Calculated properties

crystal; space group; case; theory; remark; result
InGaSTe; Pmn21, #31; (100) slab, 4.1 Å film; HSE06@PBE; -; theoretical smallest valence-to-conduction band gap at the same k-point 1.365 eV
BeHg2Zn2Te5; R3m, #160; (11-20) slab, 4.4 Å film; PBE; -; theoretical smallest valence-to-conduction band gap at the same k-point 1.792 eV
SnGe3Si2N8; Imm2, #44; -; r²SCAN; -; "cell parameter a 5.785 angstrom; b-axis length 5.830 angstrom; c 8.220 angstrom"
CoBr2Cl; Cmcm, #63; -; rev-vdW-DF2; -; enthalpy of mixing ΔH_mix from the P63/mcm end members CoCl3 and CoBr3 -1.895 meV atom⁻¹
ordered Mg0.75Zn0.25S; Cmmm, #65; -; PBEsol; doubtful; hole conductivity effective mass (directional harmonic mean) 0.720 m_e
geikielite (magnesium titanate); R-3, #148; -; PBEsol; -; frequency of the highest optical mode at Γ in the computed cell 703.4 cm^-1
ThGeO4; I41/a; (001) surface, 8.6 Å film; LDA; -; ionization energy 7.1 eV
ordered TiSi0.5Ge0.5; Pmmm, #47; neutral Ti-on-Si antisite, under -1.2% of biaxial strain in the (100) plane (on the ordered crystal's own axes), 32-atom cell; r²SCAN; -; average DOS within approximately ±0.4 eV of the Fermi level 0.672 states/eV per atom
Ge2InSbTe5; P3m1, #156; neutral Sb-on-Te antisite (site 5 of 5), 36-atom cell, from the pure elements; rVV10; -; formation energy 0.6 eV
Ta2N; P-3m1; (10-10) surface, 10.8 Å film; PBE; -; "mean nearest-neighbour (NN) spacing 2.135 angstrom; distance between the top and bottom atomic planes of the slab 9.348 angstrom; separation of the closest pair of atoms 2.061 angstrom"
HfSn2S6; C2/m, #12; -; LDA; -; theoretical bandgap 0.3 eV
TiCrSe2; P-3m1, #164; (10-10) slab, 9.5 Å film; PBE; -; "average DOS within approximately ±0.2 eV of the Fermi level 0.577 states/eV per atom; spin polarisation in the vicinity of the Fermi level 20.63 %; maximum local spin moment 3.434 Bohr magnetons"
Ag; Fm-3m; (111) surface, 7.2 Å film; RPBE; -; average DOS within approximately ±0.2 eV of the Fermi level 0.308 states/eV per atom
NaCoOTe; R3m, #160; -; PBEsol; -; net magnetization 0.5 μB per atom
rutile-type silica; -; (100) slab, 6.3 Å film; r²SCAN; -; "mean nearest-neighbour (NN) spacing 1.721 angstrom; distance between the top and bottom atomic planes of the slab 5.953 angstrom; separation of the closest pair of atoms 1.683 angstrom"
LiRuZn2; Fm-3m; neutral Zn vacancy, 32-atom cell, from the pure elements; r2SCAN+SOC; -; formation energy 2.2 eV